Simulation summary

With DFT (LDA), we obtain for anatase TiO2:La,Cl (1 La replacing Ti, 1 Cl replacing O, 8-formula-unit cell) (lowest arrangement found, stress-free, space group Cm, the ideal anatase cell's axes a ≤ b, single domain at 0 K and fixed strain) (remark: the same calculation in r2SCAN+rVV10 missed its lab check; the anatase cell is partly reconstructed; a very soft mode makes the permittivity uncertain along one axis; its symmetry isn't settled) a ⟨εs⟩ of 29.1, a static relative permittivity along the a axis of 40.2, a static relative permittivity along the b axis of 24.0 and a c-axis static dielectric constant of 23.3. Calculations on Mg-doped tetragonal (P42/nmc) ZrO2 with Mg on 3.12% of cation sites and compensating vacancies on 1.56% of O sites (clamped to the polar phase's (001) plane at -1% biaxial strain, in its own lowest orientation, one quasi-random Zr31MgO63 cell) with DFT-PBEsol (remark: the same calculation in r2SCAN+rVV10 missed its lab check) yield an orientationally averaged static dielectric constant, clamped cell of 47.0, a static κ normal to the film at fixed strain, in-plane fourfold axis of 63.2, a smallest principal value of εr^S (static) of 20.3, an intermediate principal clamped static permittivity ε^S of 56.0 and a maximum principal value of the clamped static dielectric tensor (constant strain) of 64.7.